Computed values

SiO2/4H-SiC stack with (0001) and (000-1) interfaces (model 2), C dangling bond (backed by three Si) (charge -1; 0.8 Å into the 4H-SiC from the interface at the C face (000-1) of 4H-SiC; nearest its centre are C at 0.0 Å, Si at 1.8 Å and Si at 1.8 Å) in a stack; PBEsol on HSE06 geometries (remark: atoms' shifts narrowly missed their lab check; one small model of the interface); initial-state shift in the 1s binding energy of one carbon atom caused by the defect centered 0.0 Å away -1.76 eV; defect-induced Si 2p BE shift without final-state effects (mean of 3 atoms 1.8 Å from the defect center) -0.88 eV; initial-state shift in the 2p binding energy of one silicon atom caused by the defect centered 3.0 Å away -0.47 eV; initial-state ΔBE(C 1s) due to the defect (avg. of 2 atoms, lower ΔBE of 2 site types 3.0 Å from defect center) -0.63 eV; initial-state ΔBE(C 1s) due to the defect (avg. of 2 atoms, higher ΔBE of 2 site types 3.0 Å from defect center) -0.54 eV; defect-induced ΔE_B(C 1s) (initial state, one atom 3.1 Å from the defect center, lower of 2 distinct values there) -0.61 eV
amorphous InGaZnO4, O atom (bonded to 1 In, 1 Ga and 1 Zn at 1.89 to 2.12 Å), defect-free, quenched sample 1; HSE06 on r2SCAN geometries (remark: such values missed their lab check; a learned potential made the glass); electric quadrupole coupling constant C_Q of the O-17 nucleus -3.09 MHz
dissociation of adsorbed CH3CH(CH)OH into adsorbed CH3C(CH)OH and H on Rh(111); r2SCAN+rVV10//rev-vdW-DF2 (remark: the same calculation in rev-vdW-DF2 missed its lab check; the slab's lower magnetic state isn't used); forward barrier E_a,fwd, referenced to the adsorbed reactant 0.50 eV
first intermediate (INT1) of H2SO4-promoted hydrolytic Si–N scission in the SiN_x model cluster SiF3-NHSiH3 in water, 3 further explicit waters, etchant at 1 mol/L, its parts already together, associative path; at this point: adduct; B3LYP-D4/C-PCM; length of the Si–N bond to the leaving group 1.740 Å; new Si–O bond length 1.721 Å; angle between the newly bound group and the leaving group at the reaction center 121 °
isolated neutral Cu–I diatomic system, lowest electronic state found, head-on collision, by centre-of-mass energy; scalar-relativistic r2SCAN (remark: not checked against measurements); apsis of the collision at 1000 eV 0.636 Å; apsis of the collision at 3000 eV 0.4566 Å
Si(111):H with a single H on every topmost Si atom, surface Si atom (bonded to 3 Si, and to F of the adsorbate; 0.1 Å below the adsorbate-free surface's top heavy atom) beside reacted XeF2 (split into Xe (with no bond to the surface), F (on Si) and HF (with H from the slab, with no bond to the surface)), coverage 0.87 per nm²; r2SCAN on r2SCAN+rVV10 geometries (remark: other products may be lower); ground-state Bader charge of Si 0.62 e; atoms-in-molecules (AIM) charge on Si with the core vacancy present and its charge counted -0.40 e
aqueous conversion of [Cu(CH4N2O)(H2O)2]⁺ (distorted T-shaped, singlet, ligand bound by 1 carbonyl O) to [Cu(CH4N2O)(H2O)]⁺ (linear, singlet, ligand bound by 1 carbonyl O), balanced by liquid water; ligand, in any protonation state: urea; LC-ωPBE-D3(BJ)/SMD//B3LYP-D4 with no outer waters (remark: not checked against measurements); standard-state Gibbs free energy change (25 °C) -8.0 kJ/mol
amorphous Ta2O5 with 4.7 OH per nm², reaction C4H9S* + H2O → BuSH + OH* at a full inhibitor layer of butanethiol (bound by BuSH + OH* → C4H9S* + H2O; 3.1 per nm²), 1.27 nm² cell, gas at 10 Pa; transition-state theory on r2SCAN+rVV10 (remark: this method missed its lab check on layers' densities and losses; one patch of a glass that a learned potential made; the slab has a lower form); log10 of the net turnover frequency in s⁻¹ at 150 °C, neglecting competing reactions 4.6; log10 of the net turnover frequency in s⁻¹ at 250 °C, neglecting competing reactions 4.2; log10 of the net turnover frequency in s⁻¹ at 350 °C, neglecting competing reactions 3.7; log10 of the net turnover frequency in s⁻¹ at 450 °C, neglecting competing reactions 3.3